PdRhRu12 in P2/m
functional: r²SCAN+SOC
remark: doubtful: it includes the strain energy of another functional's geometry
ΔEf: 0.12 eV per atom

MoNb3Ru2 in P4/mmm
functional: rev-vdW-DF2
remark: doubtful: it includes the strain energy of another functional's geometry
ΔEf: -0.18 eV per atom

BiCs4Cu2Sb in Amm2
functional: r²SCAN+D4
remark: doubtful: it includes the strain energy of another functional's geometry
ΔEf: -0.33 eV per atom

BiCaPd in F-43m
functional: DFT (PBEsol)
ΔEf: -0.71 eV per atom